Calculated properties

At the WC level, tetragonal MnCo3Al4 (110) [P4/mmm, no. 123] (t_film = 8.0 Å) shows a density of states within about 0.2 eV of the Fermi energy of 0.676 states/eV per atom, an electron spin polarization in an energy window around EF of -11.58 % and a highest spin magnetic moment among all atomic sites of 3.033 Bohr magnetons. According to DFT-r2SCAN, the (100) surface of SrZnGa2Sn [Imm2] (4.5 Å film) (remark: doubtful) has a density of states within about 0.2 eV of the Fermi energy of 0.482 states/eV per atom.